Computed values

r2SCAN predicts that rhombohedral LiZrCuAu3 (R3m) (remark: doubtful: the cell and its end members may not have kept one structure) has an alloy formation enthalpy from the F-43m parent compounds LiZrCu4 and LiZrAu4 of -65.65 meV atom⁻¹.